Simulation summary

| formula | space group | method | remark | highest zone-center phonon [cm⁻¹] |
|---|---|---|---|---|
| In2AlSb3 | Imm2 | DFT-r2SCAN | without LO-TO splitting | 303 |